According to Boltzmann equation in PET-MAD, on a structure that the potential relaxed and DFT didn't, with Ba's mass set to 40, Ba2Pt3O8 (R-3m) (temperature: 300, mass of: Ba, mass: 40.0) has a coherence fraction κ$_C$/κ$_L$ at 300 K (MLIP, BTE, one element's mass changed) of 2 %, a relative contribution of four-phonon processes to the scattering of heat-carrying modes at 300 K, from the Boltzmann transport equation with a machine-learned potential and one element's atomic mass modified of 4 % and a mean free path above which phonons carry half of the heat at 300 K (Boltzmann transport equation, machine-learned potential, altered mass for one element) of 60.0 nm.

At the Boltzmann equation in PET-MAD, on a structure that the potential relaxed and DFT didn't, with Sb's mass set to 27 level, K2TaSbO6 (Fm-3m) (temperature: 300, grain: 20, mass of: Sb, mass: 27.0) shows a coherence fraction κ$_C$/κ$_L$ at 300 K (MLIP, BTE, one element's mass changed) of 4 %, a relative contribution of four-phonon processes to the scattering of heat-carrying modes at 300 K, from the Boltzmann transport equation with a machine-learned potential and one element's atomic mass modified of 8 %, a mean free path above which phonons carry half of the heat at 300 K (Boltzmann transport equation, machine-learned potential, altered mass for one element) of 45.0 nm and an orientationally averaged lattice thermal conductivity κ$_{lat}$ with boundary scattering in 20 nm grains and one element's mass modified (ML potential, BTE, T = 300 K) of 8.06 W/(m·K).